Rb2NiPdF6 [P4/mmm], element: Pd by r2SCAN+U+V (U and V by linear response) => largest moment of an atom by r2SCAN+U+V 1.76 μB
Pt-In compound Pt2In3 [P-3m1, No. 164], element: Pt by r2SCAN, initial state alone => mean initial-state estimate of the Pt 4f7/2 binding energy 71.15 eV, range of the initial-state estimates of Pt 4f7/2 over the sites 0.00 eV
Sc-Mg-Cu compound Sc2MgCu2 [Cmmm, No. 65] by r²SCAN => volume 19 Å³ per atom
V2O(PO4) [P-1] by r2SCAN+rVV10 => volume 10 Å³ per atom